## cubic Ca2RuH6 (space group No. 225)
DFT (PBEsol) results
VRH shear modulus G: 44.03 GPa
E_VRH: 106.6 GPa
C11: 130.0 GPa
C12: 27.30 GPa
C44: 39.72 GPa
VRH Poisson's ratio: 0.211

## orthorhombic ZnGeSbAs (space group No. 24)
DFT (PBEsol) results
VRH shear modulus G: 31.44 GPa
E_VRH: 80.04 GPa
frequency of the highest optical mode at Γ in the computed cell: 243.4 1/cm
formation energy referenced to the I-42d phases of ZnGeAs2 and ZnGeSb2: 26.97 meV atom⁻¹
VRH Poisson's ratio: 0.273
speed of sound (longitudinal, polycrystalline): 4.276 km s⁻¹

## CaPd2NiGa4 (space group R-3m)
PET-OMat-S (machine-learned potential) results
VRH shear modulus G: 20.47 GPa
E_VRH: 56.32 GPa
C11: 145.2 GPa
C12: 76.93 GPa
C13: 45.36 GPa
C33: 88.64 GPa

## orthorhombic Na2AgI2Cl (space group No. 71)
DFT-LDA results
VRH shear modulus G: 11.18 GPa
E_VRH: 29.67 GPa
VRH Poisson's ratio: 0.328
speed of sound (longitudinal, polycrystalline): 3.057 km s⁻¹
transverse sound velocity vt of the polycrystalline aggregate: 1.548 km s⁻¹
Debye temperature derived from elastic moduli: 173.7 K

## tetragonal Ca2Mg5Y (space group No. 139)
PET-OMAD-S (machine-learned potential) results
VRH shear modulus G: 16.19 GPa
E_VRH: 41.37 GPa
C11: 64.06 GPa
C12: 1.40 GPa
C13: 27.56 GPa
C33: 37.75 GPa

## monoclinic Ba2LaTaO6 (space group No. 12)
r2SCAN meta-GGA results
VRH shear modulus G: 45.94 GPa
E_VRH: 123.5 GPa
VRH Poisson's ratio: 0.344
speed of sound (longitudinal, polycrystalline): 5.218 km s⁻¹
transverse sound velocity vt of the polycrystalline aggregate: 2.547 km s⁻¹
Debye temperature derived from elastic moduli: 336.7 K

## orthorhombic CdSnPAs (space group No. 24)
DFT (PBEsol) results
VRH shear modulus G: 26.58 GPa
E_VRH: 69.36 GPa
VRH Poisson's ratio: 0.305
speed of sound (longitudinal, polycrystalline): 4.230 km s⁻¹
transverse sound velocity vt of the polycrystalline aggregate: 2.241 km s⁻¹
Debye temperature derived from elastic moduli: 250.3 K

## tetragonal ZrVAg (space group No. 129)
PET-OMat-S (machine-learned potential) results
VRH shear modulus G: 26.11 GPa
E_VRH: 72.04 GPa
C11: 145.7 GPa
C12: 67.14 GPa
C13: 87.76 GPa
C33: 121.9 GPa

## Rb2OsO4 (space group I-42m)
DFT-LDA results
VRH shear modulus G: 2.11 GPa
E_VRH: 6.11 GPa
C11: 34.63 GPa
C12: 16.33 GPa
C13: 13.36 GPa
C33: 20.67 GPa

## HfNb2VN4 (space group P3m1)
PET-OMat-S (machine-learned potential) results
VRH shear modulus G: 136.8 GPa
E_VRH: 355.1 GPa
C11: 499.1 GPa
C12: 178.4 GPa
C13: 183.7 GPa
C33: 555.0 GPa

## La2WMoC3 (space group Cm)
PET-OMAD-S (machine-learned potential) results
VRH shear modulus G: 59.98 GPa
E_VRH: 155.4 GPa
VRH Poisson's ratio: 0.296
speed of sound (longitudinal, polycrystalline): 4.880 km s⁻¹
transverse sound velocity vt of the polycrystalline aggregate: 2.628 km s⁻¹
Debye temperature derived from elastic moduli: 345.1 K

## Rb2MgMnF6 (space group P4/mmm)
DFT (PBEsol) results
remark: not the ground state
VRH shear modulus G: 37.64 GPa
E_VRH: 96.12 GPa
C11: 122.2 GPa
C12: 47.41 GPa
C13: 45.84 GPa
C33: 123.8 GPa

## orthorhombic Ta3V2Mo3 (space group No. 71)
SevenNet-0 (machine-learned potential) results
VRH shear modulus G: 43.05 GPa
E_VRH: 121.0 GPa
VRH Poisson's ratio: 0.406
speed of sound (longitudinal, polycrystalline): 4.770 km s⁻¹
transverse sound velocity vt of the polycrystalline aggregate: 1.900 km s⁻¹
Debye temperature derived from elastic moduli: 253.1 K

## tetragonal Rh12CoNi3 (space group No. 123)
SevenNet-l3i5 (machine-learned potential) results
VRH shear modulus G: 93.98 GPa
E_VRH: 251.9 GPa
C11: 330.2 GPa
C12: 228.6 GPa
C13: 226.4 GPa
C33: 337.4 GPa

## monoclinic mercury sulfide (space group No. 5)
rVV10 results
VRH shear modulus G: 13.29 GPa
E_VRH: 33.83 GPa
VRH Poisson's ratio: 0.273

## tetragonal Np2AsP (space group No. 123)
MACE-MPA-0 (machine-learned potential) results
VRH shear modulus G: 19.66 GPa
E_VRH: 55.68 GPa
formation energy referenced to the Pm-3m phases of NpAs and NpP: 17.40 meV atom⁻¹
VRH Poisson's ratio: 0.416
speed of sound (longitudinal, polycrystalline): 3.403 km s⁻¹
transverse sound velocity vt of the polycrystalline aggregate: 1.289 km s⁻¹

## tetragonal Pt3AgGa2 (space group No. 123)
PET-MAD-S 1.6 (machine-learned potential) results
VRH shear modulus G: 41.31 GPa
E_VRH: 113.8 GPa
C11: 221.4 GPa
C12: 121.3 GPa
C13: 127.8 GPa
C33: 197.6 GPa

## rock-salt indium nitride
DFT-LDA results
VRH shear modulus G: 109.0 GPa
E_VRH: 272.4 GPa
C11: 297.5 GPa
C12: 122.5 GPa
C44: 126.3 GPa
VRH Poisson's ratio: 0.249

## orthorhombic TiTa6W5 (space group No. 71)
EAM (force field) results
VRH shear modulus G: 90.67 GPa
E_VRH: 238.6 GPa
VRH Poisson's ratio: 0.316
speed of sound (longitudinal, polycrystalline): 4.487 km s⁻¹
transverse sound velocity vt of the polycrystalline aggregate: 2.328 km s⁻¹
Debye temperature derived from elastic moduli: 301.8 K

## triclinic Co5RhNi5 (space group No. 1)
MACE-MPA-0 (machine-learned potential) results
VRH shear modulus G: 108.7 GPa
E_VRH: 279.1 GPa
frequency of the highest optical mode at Γ in the computed cell: 246.3 1/cm
formation energy referenced to the P-1 phases of Rh6Ni5 and Co6Ni5: 7.988 meV atom⁻¹
VRH Poisson's ratio: 0.283
speed of sound (longitudinal, polycrystalline): 6.256 km s⁻¹

## cubic neptunium monoxide (space group No. 225)
SevenNet-l3i5 (machine-learned potential) results
VRH shear modulus G: 98.71 GPa
E_VRH: 249.1 GPa
C11: 345.2 GPa
C12: 89.07 GPa
C44: 82.87 GPa
VRH Poisson's ratio: 0.262

## monoclinic Ag2Hg4InGaSe8 (space group No. 6)
PET-OMat-S (machine-learned potential) results
VRH shear modulus G: 14.49 GPa
E_VRH: 39.09 GPa
frequency of the highest optical mode at Γ in the computed cell: 226.6 1/cm
formation energy referenced to the Ama2 phases of AgHg2InSe4 and AgHg2GaSe4: 2.404 meV atom⁻¹
VRH Poisson's ratio: 0.349
speed of sound (longitudinal, polycrystalline): 3.085 km s⁻¹

## tetragonal Hf4TiMoSi4 (space group No. 83)
PET-OMat-S (machine-learned potential) results
VRH shear modulus G: 106.8 GPa
E_VRH: 261.6 GPa
C11: 301.6 GPa
C12: 94.02 GPa
C13: 100.8 GPa
C33: 240.2 GPa

## double perovskite Ba2MgMoO6
r2SCAN meta-GGA results
VRH shear modulus G: 82.68 GPa
E_VRH: 206.2 GPa
C11: 220.0 GPa
C12: 93.50 GPa
C44: 98.93 GPa
VRH Poisson's ratio: 0.247

## trigonal BaCaPt2Ga2 (space group No. 164)
SevenNet-l3i5 (machine-learned potential) results
VRH shear modulus G: 14.26 GPa
E_VRH: 39.49 GPa
C11: 98.77 GPa
C12: 63.25 GPa
C13: 48.79 GPa
C33: 50.68 GPa

## cubic Ni2SnO4 (space group No. 227)
DFT (PBEsol) results
VRH shear modulus G: 47.42 GPa
E_VRH: 131.1 GPa
C11: 225.9 GPa
C12: 165.2 GPa
C44: 63.93 GPa
frequency of the highest optical mode at Γ in the computed cell: 604.6 1/cm

## hexagonal Au2Ag7 (space group No. 189)
PET-OMat-S (machine-learned potential) results
VRH shear modulus G: 20.27 GPa
E_VRH: 56.83 GPa
C11: 136.3 GPa
C12: 88.22 GPa
C13: 68.09 GPa
C33: 145.5 GPa

## triclinic Sn4Ge10SiC (space group No. 1)
MACE-MPA-0 (machine-learned potential) results
VRH shear modulus G: 26.99 GPa
E_VRH: 70.70 GPa
frequency of the highest optical mode at Γ in the computed cell: 462.7 1/cm
formation energy referenced to the Cm phases of Sn2Ge5Si and Sn2Ge5C: 5.871 meV atom⁻¹
VRH Poisson's ratio: 0.309
Vickers hardness predicted by an empirical model: 4.076 GPa

## monoclinic Cu4ZnCdGe2Te8 (space group No. 5)
PET-MAD-S 1.6 (machine-learned potential) results
VRH shear modulus G: 21.30 GPa
E_VRH: 55.94 GPa
frequency of the highest optical mode at Γ in the computed cell: 208.1 1/cm
formation energy referenced to the C2 phases of Cu2CdGeTe4 and Cu2ZnGeTe4: 2.404 meV atom⁻¹
VRH Poisson's ratio: 0.313
speed of sound (longitudinal, polycrystalline): 3.635 km s⁻¹

## hexagonal Mg3Y3CuSi2 (space group No. 189)
PET-OMAD-S (machine-learned potential) results
VRH shear modulus G: 48.07 GPa
E_VRH: 116.5 GPa
C11: 122.3 GPa
C12: 24.20 GPa
C13: 52.50 GPa
C33: 104.2 GPa

## RbHI2 (space group I4/mcm)
MACE-MPA-0 (machine-learned potential) results
VRH shear modulus G: 5.33 GPa
E_VRH: 13.49 GPa
C11: 20.85 GPa
C12: 11.24 GPa
C13: 5.13 GPa
C33: 10.34 GPa

## monoclinic Ba3CaAu2O4Cl2 (space group No. 6)
SevenNet-0 (machine-learned potential) results
VRH shear modulus G: 16.05 GPa
E_VRH: 43.71 GPa
frequency of the highest optical mode at Γ in the computed cell: 567.4 1/cm
formation energy referenced to the R-3m phases of Ba2AuO2Cl and Ca2AuO2Cl: 28.53 meV atom⁻¹
VRH Poisson's ratio: 0.362
speed of sound (longitudinal, polycrystalline): 3.701 km s⁻¹